## bcc Na (111) on top of rhombohedral Bi<sub>2</sub>Te<sub>3</sub> (0001)
r2SCAN+rVV10 results
remark: this method failed a lab check: work of separation
work of separation: 0.95 J/m²

## antifluorite Ir<sub>2</sub>P (100) on top of tetragonal V<sub>8</sub>N (100)
r2SCAN+rVV10 results
work of separation: 6.79 J/m²
shortest distance across: 2.34 Å
contact potential: 0.25 eV

## film of In (101) on calcium hexaboride-structured YB<sub>6</sub> (111)
r2SCAN+rVV10 results
work of separation: 0.96 J/m²
work of adhesion (at most twice the metal's surface energy): 0.96 J/m²
spacing: 2.27 Å

## orthorhombic RuAs<sub>2</sub> (101) on top of trigonal Te (10-10)
r2SCAN+rVV10 results
work of separation: 1.30 J/m²
shortest distance across: 2.59 Å
interface dipole: 0.26 eV

## orthorhombic YCuS<sub>2</sub> (100) on top of post-perovskite CaPtO<sub>3</sub> (011)
r2SCAN+rVV10 results
work of separation: 1.53 J/m²
shortest distance across: 1.69 Å
interface dipole: 0.23 eV

## α-Al (110) on top of monoclinic BaBiO<sub>3</sub> (10-1)
r2SCAN+rVV10 results
remark: this method failed a lab check: work of separation
work of separation: 3.12 J/m²

## fluorite-type HgF<sub>2</sub> (100) on top of pyrite-type PtAs<sub>2</sub> (100)
r2SCAN+rVV10 results
work of separation: 1.75 J/m²
shortest distance across: 1.79 Å
interface dipole: 1.91 eV

## tetragonal AgYTe<sub>2</sub> (100) on top of orthorhombic LaYO<sub>3</sub> (100)
r2SCAN+rVV10 results
work of separation: 0.77 J/m²
shortest distance across: 2.03 Å
interface dipole: 1.45 eV

## orthorhombic Sr<sub>2</sub>Ta<sub>2</sub>O<sub>7</sub> (010) on top of monoclinic Ba<sub>3</sub>As<sub>14</sub> (010)
r2SCAN+rVV10 results
work of separation: 0.31 J/m²
shortest distance across: 2.72 Å
interface dipole: -1.66 eV

## tetragonal TiAl (110) on top of tetragonal Cu<sub>2</sub>ZnSnSe<sub>4</sub> (100)
r2SCAN+rVV10 results
remark: this method failed a lab check: work of separation
work of separation: 2.13 J/m²

## P6422 TaSi2(0001) on P63/mmc V2AlC(0001)
r2SCAN+rVV10 results
work of separation: 6.03 J/m²
shortest distance across: 2.55 Å
contact potential: -0.56 eV

## γ′-Cu<sub>3</sub>Al (100) on top of orthorhombic PbCl<sub>2</sub> (001)
r2SCAN+rVV10 results
remark: this method failed a lab check: work of separation
work of separation: 0.49 J/m²